With DFT-PBEsol, we obtain for Pb3MgS3Se in Amm2 a cell volume per atom of 24.5 Å3/atom.

Calculations on W3Ta3Al2 in Pmm2 with PET-OMAD-S (machine-learned potential) yield a cell volume per atom of 16.1 Å3/atom.

Calculations on In2AlSe3 in P1 with MACE-MPA-0+D3(BJ) (machine-learned potential) yield a cell volume per atom of 28.5 Å3/atom.

With PET-OMat-S (machine-learned potential), we obtain for InAl2GaAs2P2 in Pmm2 a cell volume per atom of 23.5 Å3/atom.

With DFT-r2SCAN, we obtain for BiSn2Au6 in C2/c a cell volume per atom of 22.0 Å3/atom.

Calculations on Na2K2SeTe in P4mm with mBEEF yield a cell volume per atom of 31.8 Å3/atom.

With EAM (force field), we obtain for Cu6NiCo in P3m1 a cell volume per atom of 11.8 Å3/atom.

Calculations on MgMo4Ir5 in P4/mmm with DFT-r2SCAN yield a cell volume per atom of 14.8 Å3/atom.

Calculations on Na2LiSc6Nb3N12 in Fmm2 with DFT-PBEsol yield a cell volume per atom of 11.1 Å3/atom.

With DFT-r2SCAN, we obtain for Ga2NAs in R3m a cell volume per atom of 16.8 Å3/atom.

With PET-OMat-S (machine-learned potential), we obtain for NiSr2H4 in I4/mmm a cell volume per atom of 14.6 Å3/atom.

With MACE-MPA-0 (machine-learned potential), we obtain for Ag5Cu4 in Fmm2 a cell volume per atom of 15.4 Å3/atom.

Calculations on TaNb3Co8 in Imm2 with DFT-PBEsol yield a cell volume per atom of 12.2 Å3/atom.

With DFT-r2SCAN, we obtain for CdSn4Se5 in I4/m a cell volume per atom of 26.6 Å3/atom.

Calculations on W2S5O in C2/m with DFT-PBEsol yield a cell volume per atom of 25.8 Å3/atom.

With DFT-PBEsol, we obtain for Mg2EuGe2 in Fmmm a cell volume per atom of 21.7 Å3/atom.